DFT results

DFT-r2SCAN run on cubic BAs (F-43m), vacancy of As next to a vacancy of B, in its lowest form at each charge (remark: not checked against measurements) finished: lowest principal value of the elastic dipole (positive if it expands the crystal) (charge 0) = -6.1 eV, middle principal value of the elastic dipole (positive if it expands the crystal) (charge 0) = -5.8 eV, highest principal value of the elastic dipole (positive if it expands the crystal) (charge 0) = 1.2 eV
r2SCAN with semicore states run on amorphous-phase In₂O₃, In atom (bonded to 5 O at 2.10 to 2.20 Å), quenched sample no. 4, free of defects (remark: such values missed their lab check, which had only other elements; a learned potential made the glass) finished: quadrupole coupling C_Q of ¹¹⁵In = -169 MHz
DFT-r2SCAN run on O solute at the hcp Ru (213̄1) twin boundary, interstitial occupancy, solute areal density of 3.21×10¹⁴ cm⁻² finished: shortest O-Ru distance = 1.98 Å, Bader charge of the O solute = -0.99 e, expansion normal to the boundary, relative to the clean one = 0.17 Å
optB88-vdW//rev-vdW-DF2 run on C6H6 adsorbed on Si-terminated tetragonal WSi2(112) (remark: the same calculation in rev-vdW-DF2 missed its lab check) finished: adsorption energy (negative if bound) = -0.99 eV, formation energy (against CH4(g) and H2(g)) = 5.29 eV
transition-state theory on r2SCAN+rVV10 run on TiN(111) surface with 1 ML of NH at the lattice positions of the next N layer, tetrakis(dimethylamido)hafnium adsorbed, 10 Pa gas pressure, 0.93 nm² cell (remark: not checked against measurements) finished: log10 of the equilibrium fractional coverage by the intact molecule, ignoring reactions (250 °C) = -7.5
rev-vdW-DF2//r2SCAN+rVV10 run on clean amorphous HfO₂ surface, reaction Hf* + 4 CF3COOH(g) → Hf vacancy holding 4 H + Hf(CF3COO)4(g) at a top Hf atom (originally bonded to 5 O), A = 1.19 nm² per surface cell (remark: r2SCAN+rVV10 missed its lab check on which materials etch; one patch of a glass that a learned potential made) finished: overall reaction energy per atom removed = -2.82 eV
DFT (LDA) run on P21/c monoclinic phase of Hf₀.₅Zr₀.₅O₂ with Al dopants at 6.25% of cation sites and charge-neutralizing O vacancies at 1.56% of sites, polar-phase (001) in-plane lattice, ε∥ = -1%, this phase in its lowest-energy epitaxial orientation, single quasirandom Hf₁₅Zr₁₅Al₂O₆₃ supercell (remark: not checked against measurements) finished: calculated band gap (counting any defect levels) = 3.7 eV
r2SCAN+rVV10 run on Si2H6 adsorbed on α-cristobalite SiO2(101) with 4.9 Si-CH3 per nm², coverage 0.61 per nm², intact finished: shortest nonbonded distance from adsorbate Si to surface H = 2.98 Å, largest change in Si-Si bond length on adsorption = 0.004 Å, largest change in Si-H bond length on adsorption = 0.002 Å
rev-vdW-DF2//PBE0-D3(BJ) run on gas-phase reaction Al(iPr-amd)I2 → Al(CH3)I2 + CH3CH(CH3)NC(CH3)NCHCH3, iPr-amd: N,N'-diisopropylacetamidinate (remark: the same calculation in ωB97M-V missed its lab check on main-group barriers; the saddle lies below the separated products; a bond opens before this saddle, over an unknown barrier) finished: activation enthalpy at 298 K (one step) = 242.6 kJ/mol
HSE06 on r2SCAN geometries run on amorphous InGaZnO4 of low density (4.75 g/cm³), O atom (bonded to 1 In, 1 Ga and 1 Zn; 3.60 Å from the defect) at interstitial H (charge -1; as a hydroxyl; nearest metals Zn at 2.6 Å, In at 2.8 Å, In at 2.8 Å, Zn at 2.9 Å and Zn at 3.1 Å) (remark: such values missed their lab check; a learned potential made the glass; it may ionize in a larger cell; metals trap two of the electrons, and in HSE06 such forms are almost never as stable as charge +1; the sign means little, as η is near 1) finished: quadrupole coupling C_Q of ¹⁷O = -4.95 MHz
transition-state theory on optB88-vdW//r2SCAN+rVV10 run on Cl/Si(100)-(2×1) at one Cl per dimer atom, SiH3Cl adsorbed, slab cell with a surface area of 1.18 nm² (remark: not checked against measurements) finished: log10 of the rate constant of molecular desorption in s⁻¹ (150 °C) = 12.8
ωB97M-V//PBE0-D3(BJ) run on gas-phase reaction SiMe2(NMe2)2 + HF → SiMe2F(NMe2) + HNMe2 (remark: not checked against measurements; the barrier from the reactants' complex may be much higher) finished: activation enthalpy at 298 K (one step, from separated reactants) = 7.6 kJ/mol, Gibbs energy of activation at 298 K and 1 bar (one step, from separated reactants) = 54 kJ/mol, Gibbs energy of activation at 500 K and 1 bar (one step, from separated reactants) = 86 kJ/mol, Gibbs energy of activation at 700 K and 1 bar (one step, from separated reactants) = 118 kJ/mol
LAK on r2SCAN geometries run on non-crystalline In–Ga–Zn oxide with [In]:[Ga]:[Zn] = 1:1:4, O atom (bonded to 4 Zn; 3.66 Å from the defect) at an O vacancy holding two H (charge +2; as one H on metal and a hydroxyl; the missing O was bonded to 4 Zn; nearest metals Zn at 2.0 Å, Zn at 2.3 Å, Zn at 2.3 Å, Zn at 2.3 Å and Zn at 3.5 Å) (remark: such values missed their lab check; a learned potential made the glass) finished: quadrupole coupling C_Q of ¹⁷O = 1.63 MHz
optB88-vdW//rev-vdW-DF2 run on reaction Al(N(CH3)2)2(acac)* → Al(N(CH3)2)2* + acac* on Al-terminated RuAl(100), acac: acetylacetonate (remark: this method puts whole depositions too far uphill) finished: reaction energy (each species adsorbed separately) = 1.01 eV
DLPNO-CCSD(T)/CBS//B3LYP-D4 plus ωB97M-V/SMD solvation run on process S(O)₂(OH)(OOH) + Si(OH)₃(CH₂SiH₃) → H₂SO₄ + Si(OH)₃(OCH₂SiH₃) in the aqueous phase, 1 mol dm⁻³ in pure water, undissociated forms, no explicit solvent (remark: checked against only a few measurements) finished: Gibbs energy of reaction at 25 °C = -334.9 kJ/mol
r2SCAN+rVV10//rev-vdW-DF2 run on AlCl₂I* dissociation to AlClI* + Cl* on the NiAl(110) surface exposing both Al and Ni (remark: the same calculation in rev-vdW-DF2 missed its lab check; a pose with a barely broken bond is lower) finished: activation barrier from the adsorbed reactant = 0.50 eV
r2SCAN + Boltzmann transport with a constant mean free path run on NbNiTe₅ (Cmcm, no. 63), r²SCAN geometry, a < b < c setting (remark: this method missed its lab check; without dispersion, so weakly bound layers or chains may lie too far apart; a component's sign depends on the scattering that is assumed; so anisotropic that a polycrystal's value can lie far from the mean) finished: ordinary weak-field Hall coefficient at 295 K (negative if electron-like) (field along a) = -36.2 ×10⁻¹⁰ m³/C, ordinary weak-field Hall coefficient at 295 K (negative if electron-like) (field along b) = 3.85 ×10⁻¹⁰ m³/C, ordinary weak-field Hall coefficient at 295 K (negative if electron-like) (field along c) = 5.12 ×10⁻¹⁰ m³/C, ordinary weak-field Hall coefficient at 295 K (negative if electron-like) (averaged over directions) = -9.08 ×10⁻¹⁰ m³/C
scalar-relativistic r2SCAN run on Ba + Pb system (two neutral atoms in free space), lowest electronic state obtained, classical binary collision, repulsive part of the potential only, lead on barium at rest, incident energy in the lab frame (remark: not checked against measurements) finished: nuclear stopping cross section (at 251 eV) = 783 eV Å², nuclear stopping cross section (at 753 eV) = 1490 eV Å², nuclear stopping cross section (at 2509 eV) = 2870 eV Å², nuclear stopping cross section (at 7526 eV) = 4790 eV Å²
rev-vdW-DF2 run on SiBrI_ads → SiBr_ads + I_ads on silicon-terminated Mo₃Si(110) (remark: this method missed its lab check) finished: activation barrier from the adsorbed reactant = 0.14 eV
ωB97M-V//ωB97X-D3(BJ) run on gaseous Ta(NEt)I2, name: (ethylimido)diiodotantalum (remark: not checked against measurements; a ground state's spin is unsure) finished: adiabatic electron affinity = 1.61 eV
harmonic transition-state theory on r2SCAN+rVV10//rev-vdW-DF2 run on reaction Co(iPr-amd)2* → Co(CH3CH(CH3)NC(CH3)NC(CH3)CH3)(iPr-amd)* + H* on Co/Si-terminated CoSi(100), iPr-amd: N,N'-diisopropylacetamidinate (remark: the same calculation in rev-vdW-DF2 missed its lab check on barriers; the energy of spin polarization is rev-vdW-DF2's; close to its periodic image, so may depend on the cell's size; may be bound too weakly, as this method favours another spin; the slab's lower magnetic state isn't used) finished: log10 of the forward rate constant in s⁻¹ (200 °C) = 5.4, log10 of the forward rate constant in s⁻¹ (300 °C) = 6.7, log10 of the forward rate constant in s⁻¹ (400 °C) = 7.6
r2SCAN with a full core hole run on amorphous oxide of In and Zn in the atomic ratio 1:3, O atom (neighbours In at 2.13 Å (which has 6 O), In at 2.15 Å (6 O), In at 2.16 Å (6 O), Zn at 2.28 Å (3 O); 3.62 Å from the defect) at an O vacancy (charge 0; the missing O was bonded to 1 In and 3 Zn; nearest metals Zn at 1.7 Å, Zn at 1.9 Å, In at 2.2 Å, Zn at 2.4 Å and Zn at 3.1 Å), smeared by 1 eV, energy axis anchored to the peak position measured for ZnO (remark: not checked against measurements; a learned potential made the glass; it may ionize in a larger cell) finished: peak cross-section of the O K-edge absorption (1st of 3 peaks) = 1.04 Mb, peak cross-section of the O K-edge absorption (2nd of 3 peaks) = 0.84 Mb, peak cross-section of the O K-edge absorption (3rd of 3 peaks) = 0.35 Mb
ωB97X-D3(BJ) run on gaseous Ir(C2H4)2(HCOO) finished: dipole moment = 0.61 D
DFT-r2SCAN run on gallium mononitride (GaN) (P6₃mc, no. 186), Sn substituting for Ga at an extrinsic stacking fault (ESF) on (0001), net charge +1 e finished: Bader charge of Sn (on the site nearest the fault plane) = 2.03 e, distance from Sn to its nearest atom (on the site nearest the fault plane) = 2.045 Å, Bader charge of Sn (far from the fault) = 2.05 e, distance from Sn to its nearest atom (far from the fault) = 2.043 Å